Calculated properties

formula; space group; case; method; magnetic moment [μB per atom]
CoPtPd2; I-4m2, #119; on the lattice of CoPtNi2; HSE06 hybrid DFT; 0.73